First-principles data

According to GGA-PBEsol, an atomically thin sheet of Zr2Te2P has a density of states within about 0.4 eV of the Fermi energy of 0.381 states/eV per atom.

At the r²SCAN level, TiNbC2 [R-3m] shows a density of states within about 0.4 eV of the Fermi energy of 0.301 states/eV per atom.

According to LDA, the point defect Au_Cu (next to 8 Cu and 4 Ni) in CoNiCu2 [P4mm] (biaxial ε_∥ = -3.6% on (001), doping level 1/18) has a density of states within about 0.4 eV of the Fermi energy of 0.832 states/eV per atom, a DOS spin polarization near E_F of -44.67 %, a cell spin magnetic moment of 17.25 μ_B and a largest atomic spin magnetic moment of 1.494 μ_B.

According to r²SCAN, the point defect Cs_i⁰ in Cs2HgGeCl6 [Amm2] (cell size N_atoms = 30) has a density of states within about 0.4 eV of the Fermi energy of 0.052 states/eV per atom.

At the GGA-PBE level, a neutral Nb vacancy in a sheet of NbSe2 (36-atom cell) shows a density of states within about 0.4 eV of the Fermi energy of 0.482 states/eV per atom.

According to GGA-PBE, the point defect Zn_Ge⁰ in CaCdZn4Ge2 [R-3m] (cell size N_atoms = 32) has a density of states within about 0.4 eV of the Fermi energy of 0.336 states/eV per atom.

At the r²SCAN level, PdNiGe [Pmn21] shows a density of states within about 0.4 eV of the Fermi energy of 0.358 states/eV per atom.

At the GGA-PBEsol level, the point defect Se_P in Ca2SnPCl3 [P4/mmm] (1 in every 4 substituted) shows a density of states within about 0.4 eV of the Fermi energy of 0.160 states/eV per atom.

At the rSCAN level, the point defect Pt_Ni in C15 HfNi2 (1 in every 16 substituted) shows a density of states within about 0.4 eV of the Fermi energy of 0.673 states/eV per atom.

According to GGA-PBE, the point defect C_N⁰ in Nb3CN2 [P-6m2] (cell size N_atoms = 24) has a density of states within about 0.4 eV of the Fermi energy of 0.427 states/eV per atom.

At the r²SCAN level, the point defect C_N (site 3 of 3) in Ti3Nb2N5 [C2/m] (1 in every 15 substituted) shows a density of states within about 0.4 eV of the Fermi energy of 0.400 states/eV per atom.

According to LDA, the point defect Co_Ti in Sr2TiNbO6 [P4/mmm] (1 in every 4 substituted) has a density of states within about 0.4 eV of the Fermi energy of 0.191 states/eV per atom, a cell spin magnetic moment of 2.204 μ_B and a largest atomic spin magnetic moment of 2.219 μ_B.

According to PBE+D3(BJ), GaAlNP [R3m] has a density of states within about 0.4 eV of the Fermi energy of 0.168 states/eV per atom.

According to GGA-PBEsol, the point defect Al_Mo⁰ in NbMoAl10 [R-3] (cell size N_atoms = 48) has a density of states within about 0.4 eV of the Fermi energy of 0.281 states/eV per atom.

According to GFN1-xTB (tight binding), the point defect Se_S (next to 4 W and 2 Zr) in ZrWS2 [Pmm2] (x_Se = 25%) (remark: doubtful: it relaxed to a cell whose proportions differ from the given one's by over 8%) has a density of states within about 0.4 eV of the Fermi energy of 0.929 states/eV per atom.

At the GGA-PBEsol level, the point defect Se_S in pyrite copper disulfide (x_Se = 12.5%) shows a density of states within about 0.4 eV of the Fermi energy of 0.520 states/eV per atom.

At the GGA-PBE level, the point defect Sn_Ge in WSiGe [Cmmm] (x_Sn = 8.33%) shows a density of states within about 0.4 eV of the Fermi energy of 0.196 states/eV per atom.

According to GGA-PBE, the point defect C_N in TiWN2 [P-6m2] (x_C = 25%) has a density of states within about 0.4 eV of the Fermi energy of 0.406 states/eV per atom.

According to GGA-PBEsol, YCo2Ge2 [I4/mmm] has a density of states within about 0.4 eV of the Fermi energy of 0.715 states/eV per atom.

At the LDA (VWN) level, Fe3Co [P4/mmm] shows a density of states within about 0.4 eV of the Fermi energy of 0.851 states/eV per atom, a DOS spin polarization near E_F of 1.97 % and a largest atomic spin magnetic moment of 2.498 μ_B.

According to r2SCAN+D3(BJ), the point defect Ga_Si (site 4 of 4) in SnSi4C3Ge2 [P3m1] (x_Ga = 8.33%) has a density of states within about 0.4 eV of the Fermi energy of 0.068 states/eV per atom.

According to GGA-PBE, Sc3In2Ga3 [P-6m2] has a density of states within about 0.4 eV of the Fermi energy of 0.787 states/eV per atom.

At the GGA-PBE level, NbW [Cmmm] shows a density of states within about 0.4 eV of the Fermi energy of 0.681 states/eV per atom.

At the GGA-PBE level, PdPt3SiGe3 [I4mm] shows a density of states within about 0.4 eV of the Fermi energy of 0.220 states/eV per atom and a ΔE_mix vs. I4mm Pd4SiGe3 and I4mm Pt4SiGe3 of -2.092 meV/atom.

According to r²SCAN, the point defect Al_Sn (site 1 of 2) in a sheet of CdSn3O4 (x_Al = 16.7%) (remark: doubtful: the average over energy may be far from the value at the Fermi level itself, and can even change the other way) has a density of states within about 0.4 eV of the Fermi energy of 0.175 states/eV per atom.

According to GGA-PBEsol, the point defect W_Re in Re2RuB2 [P4/mbm] (x_W = 25%) has a density of states within about 0.4 eV of the Fermi energy of 0.542 states/eV per atom.

According to rev-vdW-DF2, ScHf2ZrN [Cmcm] (remark: doubtful: the average over energy may be far from the value at the Fermi level itself, and can even change the other way) has a density of states within about 0.4 eV of the Fermi energy of 0.680 states/eV per atom.

According to r²SCAN, Se substituting for N (next to 6 W) in Ta2W2CN3 [P3m1] (1 in 12) has a density of states within about 0.4 eV of the Fermi energy of 0.262 states/eV per atom.

At the SCAN level, the point defect P_C in Si3CGe2 [I-4m2] (1 in every 5 substituted) shows a density of states within about 0.4 eV of the Fermi energy of 0.129 states/eV per atom.

At the GGA-PBE level, the point defect Cd_Ga (next to 4 N) in Ga4N2PAs [P3m1] (x_Cd = 25%) shows a density of states within about 0.4 eV of the Fermi energy of 0.240 states/eV per atom.

According to r²SCAN, the point defect O_i⁰ in rock-salt titanium mononitride (cell size N_atoms = 32) has a density of states within about 0.4 eV of the Fermi energy of 0.420 states/eV per atom.

At the GGA-PBEsol level, brunogeierite (iron orthogermanate) (remark: doubtful) shows a density of states within about 0.4 eV of the Fermi energy of 0.459 states/eV per atom and a DOS spin polarization near E_F of -98.91 %.